PBEsol+DMFT predicts that neutral H in an interstitial position (H_i) in Sr2FePbO6 [P21/c, No. 14] (40-atom supercell) (remark: not the ground state) has a largest screened d-shell local moment in the paramagnetic phase of 4.282 Bohr magnetons and a highest instantaneous on-site magnetic moment of the d electrons of 4.368 Bohr magnetons. PBEsol predicts that a (001) film of AlSn4 (about 13 Å thick, with Ge for the outermost Sn) has a work function of 4.32 eV.